a Ge adatom on Pt(111) was studied in transition-state theory on r2SCAN+rVV10 (remark: this method missed its lab check on barriers; the program warned about an electronic state), where its adatom hop rate per path along the easy diffusion direction at 25 °C equals 6.6e+07 s⁻¹, its adatom hop rate per path along the easy diffusion direction at 100 °C equals 5.6e+08 s⁻¹, its adatom hop rate per path along the easy diffusion direction at 250 °C equals 6.4e+09 s⁻¹ and its adatom hop rate per path along the easy diffusion direction at 400 °C equals 2.5e+10 s⁻¹.